Computed values

formula	symmetry	system	theory	remark	result
Rb2K2AuBr2Cl	P2/m	+3.6% biaxial strain in the (001) plane	DFT-HSE06	-	unit cell dimension a 8.634 Å; unit cell dimension b 4.954 Å; c-axis length 8.125 Å; theoretical density 3.283 g/cm3; average nearest-neighbor distance 3.408 Å; minimum first-shell coordination distance d_min of K 3.391 Å
cesium beryllium antimonide CsBe₄Sb₃	P4/mmm, tetragonal	-	DFT-PBEsol	-	DOS near EF (about ±0.2 eV) 0.052 states/eV per atom; Voigt–Reuss–Hill shear modulus 19.81 GPa; Hill-averaged Young's modulus 50.47 GPa; single-crystal elastic constant C11 85.32 GPa; single-crystal elastic constant C12 15.42 GPa; single-crystal elastic constant C13 21.31 GPa
PbCdS2	P3m1	-	MACE-MPA-0 (machine-learned potential)	-	V/N 30.8 Å³ per atom
CoWAs2	P63/mmc	-	DFT-HSE06	-	DOS near EF (about ±0.2 eV) 0.376 states/eV per atom; Voigt–Reuss–Hill shear modulus 114.9 GPa; Hill-averaged Young's modulus 289.5 GPa; single-crystal elastic constant C11 313.2 GPa; single-crystal elastic constant C12 126.5 GPa; single-crystal elastic constant C13 149.4 GPa
Ru-Pt-Al compound Ru₂PtAl₄	R-3m, rhombohedral	-	DFT-PBEsol	-	formation energy -0.63 eV atom⁻¹
hafnium zirconium molybdenum oxide Hf₂ZrMoO₈	P-42m, tetragonal	-	LAK	-	net magnetic moment μ 0.17 μB/atom
sodium manganese tin oxide Na₂MnSnO₄	P2/m, monoclinic	spin-restricted	DFT-PBEsol	-	DOS near EF (about ±0.4 eV) 0.697 states/eV per atom; energy relative to the FM-initialized state 1346 meV per Mn atom
calcium tantalum oxide Ca₂Ta₂O₇	P2₁, monoclinic	-	DFT-PBEsol	-	formation energy -3.12 eV atom⁻¹
Ni2GeO4	Fd-3m	at 2.5 GPa	DFT-HSE06	-	threshold energy for strong absorption (10 per micrometer) 5.284 eV; reflectivity at 589 nm 10.03 %; optical constant n at 589 nm 1.927; extinction coefficient k at 589 nm 0.000; optical constant n at 193 nm 2.125; extinction coefficient k at 193 nm 0.484
Pd-Cu compound Pd₂Cu₃	I4/mmm, tetragonal	-	DFT-PBEsol	-	formation energy -0.10 eV atom⁻¹
TiCoNiZn	F-43m	-	DFT-r2SCAN	-	formation energy -0.32 eV atom⁻¹
ZrGeO₄	C2/m, monoclinic	-	DFT-r2SCAN	-	formation energy -2.72 eV atom⁻¹
LiCu2TaSeS3	C2	-	DFT-PBEsol	doubtful	electron effective mass m* 1.03 m_e
In₂Al₄As₅Sb	P3m1, trigonal	-	DFT-r2SCAN	-	harmonic average of the effective mass of holes over crystal directions 0.238 m_e
Sc2SeTe2	R3m	-2.4% biaxial strain in the (0001) plane	r²SCAN+rVV10	-	harmonic average of the effective mass of holes over crystal directions 0.280 m_e; total energy per atom referenced to zero strain 11.01 meV atom⁻¹; mean in-plane normal stress in the tension-positive convention -2.652 GPa
cadmium lead mercury selenide CdPbHg₆Se₈	Pm, monoclinic	-	PBEsol+D3(BJ)	doubtful: the gap is so narrow that the bands may be crossed or inverted	calculated band gap Eg 0.10 eV
Sc-Pd-Ga compound ScPd₂Ga₄	R-3m, rhombohedral	-	DFT-r2SCAN	-	unit cell dimension a 4.342 Å; c-axis length 21.42 Å; theoretical density 7.644 g/cm3; average nearest-neighbor distance 2.586 Å; minimum first-shell coordination distance d_min of Ga 2.548 Å; maximum first-shell Ga–neighbour separation r_max 2.991 Å
Mg-Zr-Al compound Mg₃Zr₄Al	P4/mmm, tetragonal	-	DFT-r2SCAN	-	theoretical density 4.560 g/cm3; average nearest-neighbor distance 3.006 Å; unit cell dimension a 3.502 Å; c-axis length 13.80 Å; average of the 14 shortest interatomic distances from the Zr site 3.218 Å
Pr2SeH4	R-3m	-	DFT-r2SCAN	-	DOS near EF (about ±0.2 eV) 1.576 states/eV per atom; spin polarisation in the vicinity of the Fermi level 99.99 %; largest atomic spin magnetic moment 1.851 Bohr magnetons
TiReSe4	P-3m1	-	DFT (LDA)	-	DOS near EF (about ±0.4 eV) 0.673 states/eV per atom
Sr₃Al₃Si₂SbO₁₄	P321, trigonal	-	CHGNet 0.3.0+D3(BJ) (machine-learned potential)	-	min. optical phonon freq. at Γ (imag. as negative) 71.34 1/cm
V-Au-Ag compound VAu₅Ag₂	I4/mmm, tetragonal	-	r²SCAN+rVV10	without LO-TO splitting	highest phonon wavenumber at q = 0 (without LO–TO splitting) 193 1/cm
Fe2Pt	P-3m1	at 10 GPa	DFT-PBEsol	-	V/N 12.4 Å³ per atom
ordered Al₀.₅Ga₀.₅Te	Cm, monoclinic	+3% biaxial strain in (001), no Poisson relaxation	SevenNet-l3i5+D3(BJ) (machine-learned potential)	-	total energy per atom referenced to zero strain 15.57 meV atom⁻¹; mean in-plane normal stress in the tension-positive convention 2.566 GPa